Calculated properties

G₀W₀@HSE06 gives Fe<sub>3</sub>MoO<sub>6</sub> (R3, No. 146) a minimum spin-conserving direct band gap (HSE06+G0W0) of 1.81 eV, an exchange splitting of the conduction band minimum from G0W0 on top of HSE06 of 0.00 eV, a HSE06+G0W0 band gap of 1.68 eV and an exchange splitting of the valence band maximum from G0W0 on top of HSE06 of 0.00 eV.

diffusion Monte Carlo on cohesion (with LDA's fixed nodes) gives chalcopyrite BeCN2 (I-42d) a DMC atomization energy per atom of 5.64 eV per atom.